Crystal & Symmetry & Functional & Minimum direct band gap (QSGW) [eV] & expt. \\
\hline
Sn2O3 & R-3 & QSGW & 5.17 & - \\
tetragonal rutile tin dioxide & - & QSGW & 4.72 & band gap 3.5 eV (n-type electrode) \\
trigonal ZnMg$_2$P$_2$ & P3m1 & QSGW & 2.57 & - \\
hexagonal TaLiO$_2$ & P6$_3$/mmc & QSGW & 3.17 & - \\
tetragonal Zn$_2$GeSiAs$_4$ & I$\bar{4}$ & QSGW & 1.86 & - \\